crystal & system & functional & remark & result \\
\hline
InGaZnO$_4$ (space group R3m) doped with 1.4×10²¹ cm⁻³ Sb on 11.1% of the Zn sites & crystal with Ga and Zn in separate layers, periodic array of neutral dopants, at the undoped r2SCAN lattice, a competing form, site symmetry 1 & DFT-r2SCAN & not checked against measurements & energy relative to the preferred form with site symmetry m 0.01 eV; mean nearest-neighbor distance of Sb 2.148 Å; shortest nearest-neighbor distance of Sb 2.053 Å; longest nearest-neighbor distance of Sb 2.375 Å; displacement of Sb from the lattice site 0.20 Å \\
monoclinic Ga$_2$O$_3$ (β phase, C2/m) with a substitutional Tl density of 6.3×10²⁰/cm³ (1.67% of the Ga lattice sites) & periodic array of neutral dopants, site beside 6 O, at the undoped r2SCAN lattice, a competing form, moved to the site beside 4 O, site symmetry m & DFT-r2SCAN & not checked against measurements & energy relative to the preferred form with site symmetry m 0.26 eV; mean nearest-neighbor distance of Tl 2.082 Å; shortest nearest-neighbor distance of Tl 2.056 Å; longest nearest-neighbor distance of Tl 2.100 Å; displacement of Tl from the lattice site 0.04 Å \\